{"compound": "TiRh3", "space_group": "Pm-3m, #221", "method": "rev-vdW-DF2", "density of states within about 0.4 eV of the Fermi level [states/eV per atom]": 0.874}
{"compound": "NbIr", "space_group": "P4/mmm, #123", "system": "Ti_Nb center, 1-in-16 replacement", "method": "r2SCAN+SOC", "density of states within about 0.4 eV of the Fermi level [states/eV per atom]": 0.826}
{"compound": "Ca2Cu4GaSi3", "space_group": "P-4m2, #115", "method": "DFT-PBEsol", "density of states within about 0.4 eV of the Fermi level [states/eV per atom]": 0.393}
{"compound": "VW3CN3", "space_group": "P3m1, #156", "system": "N_i^{0} center, calculated in a cell of 32 atoms", "method": "r2SCAN+SOC", "density of states within about 0.4 eV of the Fermi level [states/eV per atom]": 0.313}